Calculated properties

YFeO3 [R-3c], on the lattice of LaFeO3
functional: GGA-PBEsol
density of states within about 0.2 eV of the Fermi energy: 0.676 states/eV per atom
electron spin polarization in an energy window around E_F: -65.68 %
maximum local spin moment: 2.612 Bohr magnetons